{"compound": "BaMg5Ga2(010)", "space_group": "Immm, #71", "system": "thickness t = 12.2 Å", "method": "hybrid DFT (HSE06)", "remark": "doubtful", "N(E) within ~0.2 eV of EF [states/eV per atom]": 0.392}
{"compound": "CaZrMn4Si4", "space_group": "P4/mmm, #123", "system": "Pb_{Si} defect (site 2 of 2), substituted fraction x = 1/16", "method": "DFT (r2SCAN)", "remark": "doubtful: the average over energy may be far from the value at the Fermi level itself, and can even change the other way", "spin polarisation near the Fermi level [%]": -28.05}
{"compound": "La5Ag3", "space_group": "P4/mmm, #123", "system": "Hf_{La} defect (next to 8 Ag and 6 La), substituted fraction x = 1/20", "method": "DFT (r2SCAN)", "N(E) within ~0.4 eV of EF [states/eV per atom]": 1.131}
{"compound": "HfCoSi", "space_group": "Pnma, #62", "system": "Si_{i}^× defect, 24 atoms/cell", "method": "hybrid DFT (HSE06)", "N(E) within ~0.4 eV of EF [states/eV per atom]": 0.254}
{"compound": "SiS2", "system": "(010)-oriented film, about 12 Å thick, with selenium in place of the outermost sulfur", "method": "HISS", "calculated band-gap energy [eV]": 3.62}
{"compound": "Ta2WB2(100)", "space_group": "P4/mbm, #127", "system": "thickness t = 18.2 Å", "method": "DFT (PBEsol)", "workfunction [eV]": 4.37}
{"compound": "Ca2CrTaO6", "space_group": "C2/m, #12", "system": "Ni_{Cr} defect, substituted fraction x = 1/4", "method": "vdW-DF-C09", "remark": "not the ground state", "net spin magnetic moment per cell [μB]": 10, "largest local spin magnetic moment μ_spin [μB]": 2.482}
{"compound": "Hf2Pd2Au", "space_group": "Cmcm", "system": "(110) surface, 9.3 Å film", "method": "DFT (PBEsol)", "calculated band-gap energy [eV]": 0.00}